compound	symmetry	case	functional	remark	result
a free-standing (110) film of 6 cation layers cut from tetragonal (P42/nmc) HfO2	-	indexed on a 3.6 × 3.6 × 5.2 Å cell, with 2 × (O replaced by NH) on each face per 26 Å² cell	r2SCAN on r2SCAN+rVV10 geometries	not checked against measurements	bulk energy difference ΔE, parent phase minus monoclinic (P21/c) phase 147.5 meV per cation
individual iridium atom adsorbed on the (110) surface of molybdenum under an equibiaxial compressive strain of 3%	-	-	RPBE	the same calculation in r2SCAN+rVV10 missed its lab check on metal adatoms	adsorption energy relative to the free atom (negative = bound) -6.660 eV
orthorhombic Hf<sub>0.5</sub>Zr<sub>0.5</sub>O<sub>2</sub>(100)/amorphous Al<sub>2</sub>O<sub>3</sub> stack	-	O atom (bonded to 2 Hf at 2.10 to 2.27 Å and 2 Zr at 2.13 to 2.26 Å; 5.4 Å into the orthorhombic Hf0.5Zr0.5O2 from the interface) in a stack	HSE06	one small model of the interface; the alloy is an ordered stand-in	IAO-derived net atomic charge q(O) in the ground state -0.79 e
loss of one H from AlH<sub>2</sub>(N(CH<sub>3</sub>)<sub>3</sub>)* to form AlH(N(CH<sub>3</sub>)<sub>3</sub>)* and H* on mixed Al/Ir-terminated IrAl(110)	-	-	optB88-vdW//rev-vdW-DF2	this method puts whole depositions too far uphill; a bond is so stretched that an adsorbate may be little more than its pieces	ΔE<sub>rxn</sub> (species adsorbed separately) -0.06 eV
amorphous oxide with a metal composition of In:Ga:Zn = 1:3:6	-	Zn atom (bonded to 4 O; 3.72 Å from the defect) at an O vacancy holding one H (charge -1; as H on metal; the missing O was bonded to 2 Ga and 2 Zn; nearest metals Ga at 1.8 Å, Ga at 2.2 Å, Zn at 2.4 Å, Zn at 2.6 Å and Zn at 2.9 Å)	LAK on r2SCAN geometries	such values missed their lab check; a learned potential made the glass; metals trap two of the electrons, and in HSE06 such forms are almost never as stable as charge +1	C_Q (e²qQ/h) of ⁶⁷Zn 18.9 MHz
rutile TiO2 with 6 Sn for Ti in 8 formula units	-	one quasi-random cell, stress-free, space group Cm, the ideal rutile cell's axes a ≤ b, single domain at 0 K and fixed strain	r2SCAN+rVV10 with PBEsol's Born charges and ε∞	this method missed its lab check; functionals disagree on whether it's polar; seems to include a switch that may be irreversible; the cell is polar, so this may be a frozen ferroelectric's response; undoped rutile TiO2 comes out much too soft	b-axis large-signal dielectric constant κ for a ±1 MV/cm field swing 71.4; polarization change ΔP along b under a field of 1 MV/cm applied in the stiffer sense 3.41 μC/cm²; dielectric energy density at 1 MV/cm applied in the less easily polarised sense of the b axis 1.48 J/cm³; P<sub>ind</sub> along b at 1 MV/cm (softer field polarity) 9.05 μC/cm²; b-axis energy storage density (ESD) at 1 MV/cm in the softer sense 1.63 J/cm³
dangling bond of O3≡Si• type near the SiO<sub>2</sub>/Si<sub>0.75</sub>Ge<sub>0.25</sub>(110) interface (Si<sub>0.75</sub>Ge<sub>0.25</sub> strained to Si)	-	4.3 Å into the amorphous SiO2 from interface 2, total charge 0, reaction: Si• + NH3 → Si-NH2 + H	RPBE	one path at one site in one model; the bonds that change differ from those named; an end point may not be fully relaxed; not checked against measurements	apparent activation energy relative to the separated neutral dangling bond and gas-phase NH<sub>3</sub> 0.95 eV
trisilylamine adsorbed on Ir(111), with a quarter layer of O in fcc hollows (2×2)	-	intact molecule, surface coverage 0.98 nm^-2	r2SCAN+rVV10	at best metastable, as a reacted form is lower in r2SCAN+rVV10	shortest N(adsorbate)-Ir(surface) bond length 2.37 angstrom; largest Si-N bond length change upon adsorption 0.079 angstrom; largest Si-H bond length change upon adsorption -0.010 angstrom
tantalum cluster (n = 2) on a bare TiN(111) substrate with an titanium-terminated surface	-	lowest-energy isomer identified, without surface reaction	r2SCAN+rVV10	this method missed its lab check; the program warned about an electronic state; the slab's magnetism may be an artefact	E<sub>b</sub> = [n E<sub>adatom</sub>/slab − E<sub>cluster</sub>/slab − (n − 1) E<sub>slab</sub>]/n 0.53 eV; energy to remove one atom from the cluster as an isolated adatom 1.05 eV; energy per atom above the bulk-metal reference 1.56 eV; energy released per atom on forming the adsorbed cluster from free gas-phase atoms (positive if exothermic) 6.74 eV
cubic Mo<sub>3</sub>Al	Pm-3n, No. 223	substitutional nickel on the molybdenum site (Ni<sub>Mo</sub>)	RPBE	not checked against measurements	formation energy relative to the most stable Ni site in the extreme Mo-rich limit, where a native defect has zero formation energy 1.67 eV; formation energy relative to the most stable Ni site in the extreme Al-rich limit, where a native defect has zero formation energy 0.00 eV; defect formation energy relative to the lowest-energy Ni site, with chemical potentials halfway between their extremes 0.41 eV
bare ruthenium(0001)	-	reaction HfCp(NMe2)3 → Hf(C5H5)(NMe2)2* + NMe2* (HfCp(NMe2)3 = (cyclopentadienyl)tris(dimethylamido)hafnium) at a full inhibitor layer of 1-hexyne (bound by BuCCH → C6H9* + ½ H2; 6.3 per nm²), less one molecule per cell,, 1.57 nm² slab cell, gas phase at 10 Pa	transition-state theory on optB88-vdW//r2SCAN+rVV10	not checked against measurements; a structure isn't fully relaxed; a surface atom is drawn up, over an unknown barrier; from a constrained structure, not a true saddle; the final products' energy is unknown; with estimated vibrations	base-10 logarithm of the per-site net rate in s⁻¹ at 150 °C, assuming no competing reactions -78.0; base-10 logarithm of the per-site net rate in s⁻¹ at 250 °C, assuming no competing reactions -64.5; base-10 logarithm of the per-site net rate in s⁻¹ at 350 °C, assuming no competing reactions -55.2
low-density a-InGaZnO<sub>4</sub> (ρ = 4.75 g/cm³)	-	Ga atom (bonded to 4 O; 3.33 Å from the defect) at an O vacancy (charge +2; the missing O was bonded to 1 In, 1 Ga and 1 Zn; nearest metals Zn at 2.0 Å, In at 2.3 Å, Ga at 2.9 Å, Zn at 3.2 Å and Ga at 3.3 Å)	r2SCAN	not checked against measurements; a learned potential made the glass; without the cell's charged background, about 0.2 eV higher per unit of positive charge; with the core hole its sign may differ	initial-state Ga 1s core-level binding energy shift relative to the Ga average in the defect-free film 0.41 eV; Ga 1s binding energy shift in the initial-state approximation, relative to the same atom without the defect 0.48 eV
amorphous Ga2O3	-	O atom (neighbours Ga at 1.82 Å (which has 4 O), Ga at 1.86 Å (5 O), Ga at 2.29 Å (5 O); 2.46 Å from the defect) at an O vacancy (charge +1; the missing O was bonded to 3 Ga; nearest metals Ga at 1.7 Å, Ga at 2.0 Å, Ga at 2.8 Å, Ga at 3.1 Å and Ga at 3.4 Å)	r2SCAN	not checked against measurements; a learned potential made the glass; it may ionize in a larger cell; this form is never the stable one in HSE06	contact hyperfine parameter for O-17 -72.8 MHz; principal value of A(¹⁷O) with the smallest magnitude -65.3 MHz; intermediate-magnitude principal component of the oxygen-17 hyperfine interaction -65.5 MHz; largest-magnitude principal component of the oxygen-17 hyperfine interaction -87.7 MHz
gas-phase formation of GeH<sub>3</sub>SiH<sub>3</sub> and H<sub>2</sub> from GeH<sub>4</sub> and SiH<sub>4</sub> by silylation	-	-	PBE0-D3(BJ)//ωB97X-D3(BJ)	not checked against measurements	molar reaction enthalpy Δ<sub>r</sub>H at T = 298 K -6.7 kJ/mol
H-terminated Si(111) with one H per top-layer Si atom	-	etch step (*Si)SiH2F → *SiH + SiHF(g) (SiHF leaving), lateral cell area of 1.15 nm²	ωB97M-V//r2SCAN+rVV10	r2SCAN+rVV10 missed its lab check on desorption	net reaction energy after product desorption 2.22 eV
wurtzite AlN(0001) capacitor with short-circuited Ta(110) electrodes	-	8 cation layers, mismatch taken up by straining the bcc Ta, abrupt interfaces, no domain walls	RPBE on r2SCAN+rVV10 geometries	the same calculation in HSE06 missed its lab check	electron barrier height for polarization directed away from the interface 1.76 eV; φ<sub>Bn</sub> at the interface where P points from the film into the electrode 2.34 eV; hole injection barrier at the electrode from which the polarization points away 2.60 eV; Φ<sub>p</sub> (P pointing toward the interface) 2.01 eV